DFT results

Compound	Symmetry	System	Method	Remark	Result
AlMo2Ni	No. 225	at a pressure of 6 GPa	PBEsol	without LO-TO splitting	ω_max(Γ) 363 cm-1
AuBiS2	P3m1	-	PET-OMAD-S (machine-learned potential)	-	formation energy 0.0 eV per atom
TlI	-	sheet, +1% biaxial strain in its plane	PBEsol	-	hole eff. mass (directional harmonic avg.) 0.298 m0; elastic strain energy 1.196 meV atom⁻¹; average in-plane stress (tensile positive) 0.320 N/m
O3SnZn	No. 161	[0001] axis strained uniaxially by -0.75%	rigid-ion Morse (force field)	-	atomic volume 11 Å3/atom